am-InGaZnO4, In atom (bonded to 5 O; to 6 O without the defect; 3.60 Å from the defect) at an O vacancy (charge +2; the missing O was bonded to 2 In and 2 Zn; nearest metals Zn at 2.2 Å, In at 2.4 Å, In at 2.4 Å, Ga at 3.0 Å and Zn at 3.5 Å)
functional: r²SCAN
remark: not checked against measurements; a learned potential made the glass; includes a lasting rearrangement of the glass; without the cell's charged background, about 0.2 eV higher per unit of positive charge; with the core hole its sign may differ
initial-state In 1s binding-energy shift (relative to its element's mean in the defect-free film): 0.19 eV
initial-state In 1s binding-energy shift (relative to the same atom without the defect): 0.06 eV